DFT results

tetragonal intermetallic Zr$_4$Ru$_3$Ag$_2$ (#139) by r²SCAN → net magnetic moment μ 0.00 μB/atom
trigonal MoAlSi (molybdenum aluminum silicide) (#153) by r²SCAN → B$_0$ 190 GPa
trigonal Cu$_3$KSr$_2$ZnZr (#156) by r²SCAN+rVV10 → enthalpy of formation -0.10 eV per atom
orthorhombic intermetallic WRh (#51), (001)-oriented surface by r²SCAN (remark: on (001), next to Rh and W) → r2SCAN E$_{act}$ for surface dissociation of H$_2$O (gas-phase initial state) 0.07 eV, energy barrier for H$_2$O dissociation from the molecularly adsorbed state (r²SCAN) 0.50 eV, energy of the H$_2$O dissociation transition state with the r2SCAN functional 0.07 eV, DFT-r2SCAN energy of side-by-side H$_2$O dissociation products -1.41 eV
hexagonal Al$_3$VN$_4$ (aluminum vanadium nitride) (#194), (10-10)-oriented surface by r²SCAN → E$_{vac}$ − E$_F$ 3.10 eV
rhombohedral CaMg$_2$MoO$_6$ (calcium magnesium molybdenum oxide) (#146) by r²SCAN → density ρ 4.19 g/cm3, formation energy with respect to competing phases 124 meV/atom, atomisation energy per atom 5.53 eV per atom
cubic MgIr$_2$Ge (magnesium iridium germanide) (#225) by r²SCAN → Wulff-averaged surface energy 1.16 J/m^2, proportion of the equilibrium particle surface occupied by the dominant facet type 100 %, degree of flatness of the equilibrium particle shape 1, elongation of the equilibrium crystal habit 1, Wulff shape sphericity Ψ 0.90, formation energy at a particle size of 5 nm -0.223 eV per atom
La3CuSiSe7 (P63) by r²SCAN+rVV10 → minimum CB to CB+1 separation ΔE$_{min}$ around the CBM 0.40 eV, m*$_e$ along the lightest axis 0.70 m0, electron effective mass in the heaviest direction 0.96 m0, splitting between the spin-up and spin-down conduction band minima 0.00 eV, energy separation to the next conduction band at the CBM 0.61 eV, smallest energy separation to the next band among states near the valence band maximum 0.00 eV